First-principles data

Calculations on a neutral vacancy on the indium sublattice (V$_\text{In}$) (site 3 of 3) in monoclinic In$_3$Al$_2$P$_4$Sb (Cm) (calculated in a cell of 30 atoms) with RS-DDH (remark: doubtful) yield a computed largest gap near E$_F$ of 0.562 eV and a net μ$_{spin}$ per cell of 1 μ_B.
Calculations on the (001) surface of Sr2NbN3 (C2/c) (6.2 Å film) with hybrid DFT (HSE06) yield a computed minimum direct band gap of 2.405 eV.
Calculations on a substitutional hydrogen impurity at the oxygen site (H$_\text{O}$) (next to 1 Ti) in Ruddlesden-Popper Sr$_2$TiO$_4$ (I4/mmm) (1-in-20 replacement) with DFT (r2SCAN) yield a cell parameter a of 3.904 Å, a unit cell dimension c of 12.59 Å, a mean shortest interatomic distance from the doping site of 2.305 Å and a change in cell volume per atom of 0.792 %.
Calculations on orthorhombic AgZn$_4$ (Immm) with OFR2 yield a mean density of states in a window of roughly ±0.2 eV centred on E$_F$ of 0.245 states/eV per atom.
Calculations on a substitutional tin impurity at the gallium site (Sn$_\text{Ga}$) (site 3 of 3) in rhombohedral Ga$_7$P$_6$As (R3) (1-in-14 replacement) with DFT (r2SCAN) yield an energy of substitution of 2.17 eV.
Calculations on the neutral helium interstitial (He$_\text{i}$) in hexagonal La$_3$MnGaSe$_7$ (P6$_3$) (24-atom simulation cell, with respect to the elemental phases) with DFT-PBEsol (remark: not the ground state) yield a defect formation enthalpy ΔH$_f$ of 0.78 eV.
Calculations on the (10-10) surface of NbNi2Al (P63/mmc) (10.4 Å film) with hybrid DFT (HSE06) yield a computed energy band gap of 0.00 eV. Experiment gives bulk NbNi2Al (Heusler, Fm-3m) a band gap of 0 eV (a metal, no gap).
Calculations on Zn substituting for Al (next to 9 Al and 3 Cu) in Ag3Cu2Al3 (R3m) (1 in 12) with DFT-PBEsol yield a mean density of states in a window of roughly ±0.4 eV centred on E$_F$ of 0.281 states/eV per atom.